Sr vacancy in Sr2LaGaO5 in Fmmm (site 8f at 0.25 0.25 0.25, in the growth that favours it most) was studied in r²SCAN with HSE06 band edges (remark: further charges may be stable), where its formation energy with Fermi level at valence band top (charge +2) equals 3.41 eV, its formation energy with Fermi level at valence band top (charge 0) equals 3.67 eV, its formation energy with Fermi level at valence band top (charge -1) equals 3.69 eV and its formation energy with Fermi level at valence band top (charge -2) equals 4.60 eV.

A F substitutional on S (FS) in La4Si2O7S3 in I4_1/amd (Wyck. 4a, frac. coords. 0 0.75 0.12, most defect-favoring growth limit) was studied in r²SCAN with HSE06 band edges (remark: further charges may be stable), where its formation energy with Fermi level at valence band top (charge +1) equals -2.21 eV.

A F substitutional on S (FS) in 10H-ZnS (Wyckoff position 2b at (1/3, 2/3, 0.18), growth conditions that minimize the defect formation energy) was studied in r²SCAN with HSE06 band edges (remark: further charges may be stable), where its formation energy with Fermi level at valence band top (charge +1) equals -0.72 eV and its formation energy with Fermi level at valence band top (charge -1) equals 4.46 eV.

Within r²SCAN+rVV10 with HSE06 band edges, an O substitutional on Se (OSe) in CdSe in P6_3mc (Wyckoff position 2b at (1/3, 2/3, 0.44), growth conditions that minimize the defect formation energy) is found to have a formation energy with Fermi level at valence band top (charge 0) of 0.68 eV and a formation energy with Fermi level at valence band top (charge -1) of 3.04 eV.

Within r²SCAN with HSE06 band edges, Sn on Bi's site in Ca2AgBiS4 in Fmm2 (in the growth that favours it most) is found to have a formation energy with Fermi level at valence band top (charge +1) of -0.18 eV and a formation energy with Fermi level at valence band top (charge -1) of 1.08 eV.

Within r²SCAN+rVV10 with HSE06 band edges, a missing Cs atom (VCs) in Cs2CdSn3Se8 in P2_12_12_1 (Wyck. 4a, frac. coords. 0.25 0.88 0.05, most defect-favoring growth limit) (remark: further charges may be stable) is found to have a formation energy with Fermi level at valence band top (charge 0) of 1.44 eV and a formation energy with Fermi level at valence band top (charge -1) of 1.93 eV.

Te on Sb's site in CuPdSbS3 in P212121 (in the growth that favours it most) was studied in r²SCAN with HSE06 band edges, where its formation energy with Fermi level at valence band top (charge +1) equals -0.34 eV, its formation energy with Fermi level at valence band top (charge 0) equals 0.55 eV, its formation energy with Fermi level at valence band top (charge -1) equals 1.52 eV, its formation energy with Fermi level at valence band top (charge -2) equals 3.35 eV and its formation energy with Fermi level at valence band top (charge -3) equals 4.73 eV.

Within r²SCAN+rVV10 with HSE06 band edges, a F substitutional on S (FS) in SiS2 in P2_1/c (at (0.25, 0.14, 0.49), Wyckoff 4e, for the growth condition that minimizes the defect's E_f) is found to have a formation energy with Fermi level at valence band top (charge +1) of -0.31 eV, a formation energy with Fermi level at valence band top (charge 0) of 1.81 eV and a formation energy with Fermi level at valence band top (charge -1) of 4.36 eV.